{"formula": "Sn4AuPt3Y2", "sg": "P-4m2", "xc": "DFT (r2SCAN)", "density [g/cm³]": 10.8}
{"formula": "BiTeSe", "sg": "C2/m", "xc": "r²SCAN+rVV10", "remark": "elastically unstable", "density [g/cm³]": 7.00}
{"formula": "Co7P4", "sg": "P-6m2", "xc": "DFT (r2SCAN)", "density [g/cm³]": 7.46}
{"formula": "Co9CeGe4", "sg": "I4/mcm", "xc": "DFT (r2SCAN)", "density [g/cm³]": 8.63}